{"formula": "In2NiSc5", "sg": "#55", "xc": "r2SCAN meta-GGA", "formation energy [eV per atom]": -0.40}
{"formula": "Hf4C2AsP", "sg": "#187", "xc": "r2SCAN meta-GGA", "dip position in the reflection spectrum [nm]": 480, "reflectance at the dip minimum [%]": 38}
{"formula": "Pd6Sr2As", "sg": "#12", "xc": "r2SCAN meta-GGA", "real part of the dielectric function at 633 nm": -2.8, "imaginary part of the dielectric constant at a wavelength of 633 nm": 14}
{"formula": "TbHg", "sg": "Pm-3m", "xc": "r2SCAN meta-GGA", "formation energy [eV per atom]": -0.59}
{"formula": "Cr2MgO7", "sg": "#4", "xc": "r2SCAN shifted to the HSE06 gap", "refractive index extrapolated to infinite wavelength": 2.04, "clamped-ion dielectric permittivity ε(∞)": 4.18, "n(589 nm)": 2.14, "double refraction at long wavelengths": 0.051, "birefringence at 589 nm": 0.046, "Abbe no.": 14}
{"formula": "CoH2Br2", "sg": "#12", "xc": "r2SCAN+U+rVV10 shifted to the HSE06 gap", "refractive index extrapolated to infinite wavelength": 1.82, "clamped-ion dielectric permittivity ε(∞)": 3.32, "n(589 nm)": 1.87, "double refraction at long wavelengths": 0.086, "birefringence at 589 nm": 0.098, "Abbe no.": 24}
{"formula": "LaY3Te6", "sg": "P21/m", "xc": "HSE06 hybrid DFT", "computed band-gap energy [eV]": 0.82}
{"formula": "Zr4AlC2Bi", "sg": "P-6m2", "xc": "r2SCAN meta-GGA", "R at λ = 450 nm [%]": 39, "R at λ = 550 nm [%]": 51, "R at λ = 633 nm [%]": 52, "R at λ = 650 nm [%]": 53}